Calculated properties

orthorhombic Ti-Cu compound TiCu2 (Cmcm, #63) was studied in DFT (r2SCAN), where its a-axis length equals 7.918 angstrom, its cell length b equals 4.523 angstrom, its c equals 4.376 angstrom, its D_calc equals 7.415 g/cm3 and its mean distance to the closest neighbouring atom equals 2.561 angstrom.
Nb2Ni3RhAl6 (I4mm) (at 20 GPa) was studied in DFT (r2SCAN), where its a-axis length equals 3.968 angstrom, its c equals 18.88 angstrom, its D_calc equals 7.001 g/cm3, its mean distance to the closest neighbouring atom equals 2.472 angstrom, its minimum first-shell coordination distance d_min of Ni equals 2.393 angstrom and its d_max from Ni to its first coordination shell equals 2.462 angstrom.